DFT results

| compound | symmetry | method | result |
|---|---|---|---|
| MnCuAl | P4/nmm | r²SCAN | resistivity–mean free path product along the worst axis 20.3 ×10⁻¹⁶ Ω m² |
| Mg$_5$Pt$_2$Ga$_5$ | C2/m | r²SCAN | resistivity–mean free path product along the worst axis 19.4 ×10⁻¹⁶ Ω m² |
| YMgSi2 | Pnma | r²SCAN | resistivity–mean free path product along the worst axis 68.5 ×10⁻¹⁶ Ω m² |
| La3Pt4Sn4 | Immm | r²SCAN | resistivity–mean free path product along the worst axis 37.9 ×10⁻¹⁶ Ω m² |
| NbNi$_3$Au$_2$ | Cmmm | r²SCAN | resistivity–mean free path product along the worst axis 35.6 ×10⁻¹⁶ Ω m² |
| Pd$_3$Ag | Pmm2 | r²SCAN | resistivity–mean free path product along the worst axis 13.2 ×10⁻¹⁶ Ω m²; degree of spin polarization of the current 7 % |
| Sc$_4$Zn$_3$Sn | R-3m | r²SCAN | resistivity–mean free path product along the worst axis 32.8 ×10⁻¹⁶ Ω m² |
| ordered Rb$_{1.5}$K$_{0.5}$PdAs | Pm | r²SCAN+rVV10 | resistivity–mean free path product along the worst axis 860 ×10⁻¹⁶ Ω m²; degree of spin polarization of the current -19 % |